First-principles data

bare (0001)-oriented cobalt surface, surface Co atom (bonded to 9 Co, and to Al of the adsorbate; level with the adsorbate-free surface's top heavy atom; one of 3 alike) beside reacted AlMe3 (split into CH3Al (on Co) and 2 × CH3 (on Co)), coverage 1.19 per nm² by PBEsol ΔSCF on r2SCAN+rVV10 geometries (remark: its lab check passed, but had no case like this; its calibration, in a metal, may not carry over; other products may be lower; about the mean of a spin-split line) => cobalt 2p3/2 electron binding energy below the Fermi level after calibration against a single experimental peak 778.19 eV
CoSi2(111) (bare, Si-Co-Si termination), surface Co atom (bonded to H and 7 Si; 0.6 Å below the adsorbate-free surface's top heavy atom) beside reacted SiH(NMe2)3 (split into C6H18N3Si (on Co and Si) and H (on Co)), coverage 0.91 per nm² by PBEsol ΔSCF on r2SCAN+rVV10 geometries (remark: its lab check passed, but had no case like this; its calibration, in a metal, may not carry over; other products may be lower) => cobalt 2p3/2 electron binding energy below the Fermi level after calibration against a single experimental peak 778.59 eV
bare (110)-oriented molybdenum surface, Co atom (bonded to 7 C, and to 4 Mo of the surface) of intact adsorbed CoCp2, coverage 0.89 per nm² by r2SCAN ΔSCF on r2SCAN+rVV10 geometries (remark: its lab check passed, but had no case like this; partly dissociated, with a bond stretched by over 18%; its calibration, in a metal, may not carry over; less sure for a transition metal in a compound) => cobalt 2p3/2 electron binding energy below the Fermi level after calibration against a single experimental peak 778.49 eV
(2×1)-reconstructed Si(100) surface with each dimer atom capped by one F, Co atom (in C7H5CoO2; bonded to 7 C) of reacted CoCp(CO)2 (inserted into a surface Si-Si bond), coverage 0.85 per nm² by r2SCAN ΔSCF on r2SCAN+rVV10 geometries (remark: its lab check passed, but had no case like this; its calibration, in a metal, may not carry over; other products may be lower; less sure for a transition metal in a compound) => Co 2p3/2 XPS binding energy referred to the vacuum level of the surface before adsorption and calibrated to a single measured peak 785.94 eV
clean amorphous InGaZnO4 surface, Co atom (bonded to 5 C and Co; one of 2 alike) of intact adsorbed dicobalt hexacarbonyl tert-butylacetylene, coverage 0.86 per nm² by r2SCAN ΔSCF on r2SCAN+rVV10 geometries (remark: its lab check passed, but had no case like this; one small patch, and a learned potential made the glass; its calibration, in a metal, may not carry over; less sure for a transition metal in a compound) => Co 2p3/2 XPS binding energy referred to the vacuum level of the surface before adsorption and calibrated to a single measured peak 786.77 eV
CH3-terminated amorphous SiO2 (4.1 Si-CH3 nm⁻²), Co atom (in a molecule with no bond to the surface; bonded to 5 C and Co; one of 2 alike) of intact adsorbed dicobalt hexacarbonyl tert-butylacetylene, coverage 0.69 per nm² by r2SCAN ΔSCF on r2SCAN+rVV10 geometries (remark: its lab check passed, but had no case like this; one small patch, and a learned potential made the glass; its calibration, in a metal, may not carry over; less sure for a transition metal in a compound) => Co 2p3/2 XPS binding energy referred to the vacuum level of the surface before adsorption and calibrated to a single measured peak 785.92 eV
Ru(0001) with one hcp-bound O atom per four top-layer Ru atoms (2×2 periodicity), Co atom (bonded to 7 C, and to 2 Ru of the surface) of intact adsorbed CoCp(CO)2, coverage 0.99 per nm² by PBEsol ΔSCF on r2SCAN+rVV10 geometries (remark: its lab check passed, but had no case like this; its calibration, in a metal, may not carry over; less sure for a transition metal in a compound) => cobalt 2p3/2 electron binding energy below the Fermi level after calibration against a single experimental peak 779.21 eV
bare RuAl(110), Co atom (bonded to 5 C and Co) of intact adsorbed dicobalt hexacarbonyl tert-butylacetylene, coverage 1.00 per nm² by r2SCAN ΔSCF on r2SCAN+rVV10 geometries (remark: its lab check passed, but had no case like this; its calibration, in a metal, may not carry over; at best metastable, as a reacted form is lower; less sure for a transition metal in a compound) => cobalt 2p3/2 electron binding energy below the Fermi level after calibration against a single experimental peak 779.99 eV